Simulation summary

Task: estimate the r2SCAN, on the structure from HSE06, of the electrons alone, at long wavelengths result for In₂(CN₂)₃ (R3̄c).
Answer: refractive index n (r2SCAN) 1.950 and Δn (r2SCAN) 0.573

Q: What does r2SCAN, on the structure from r2SCAN+rVV10, of the electrons alone, at long wavelengths give for Ge2TeS (P21/m)?
A: The refractive index n (r2SCAN) is 3.874 and the Δn (r2SCAN) is 0.465.

Q: What does r2SCAN, on the structure from B3LYP, of the electrons alone, at long wavelengths give for MgBeSn2As4 (I-4)?
A: The refractive index n (r2SCAN) is 3.390 and the Δn (r2SCAN) is 0.004.

Task: estimate the r2SCAN, on the structure from HSEsol, of the electrons alone, at long wavelengths result for Ga₄SnSb₂Te (I4̄2m).
Answer: refractive index n (r2SCAN) 3.908 and Δn (r2SCAN) 0.027